{"compound": "orthorhombic CuNi₂O₃", "space_group": "Cmcm", "method": "r2SCAN", "density [g/cm³]": 6.78, "formation energy ΔE_cp relative to the most competing phases [meV/atom]": 24, "cohesive energy of the solid [eV per atom]": 4.63}
{"compound": "hexagonal TlScS₂", "space_group": "P6₃/mmc", "method": "r2SCAN", "density [g/cm³]": 5.61, "formation energy ΔE_cp relative to the most competing phases [meV/atom]": -20, "cohesive energy of the solid [eV per atom]": 4.60}
{"compound": "FeAsO4", "space_group": "Imma", "measured": "FeAsO4 (monoclinic, P21/c): density = 4.32 g/cm³ (single crystal, specific gravity)", "method": "r2SCAN+U", "density [g/cm³]": 4.95, "formation energy ΔE_cp relative to the most competing phases [meV/atom]": 69}
{"compound": "B2 TiBe", "method": "r2SCAN", "density [g/cm³]": 3.76, "formation energy ΔE_cp relative to the most competing phases [meV/atom]": 27, "cohesive energy of the solid [eV per atom]": 4.40, "N(E_F) [per eV per atom]": 0.24}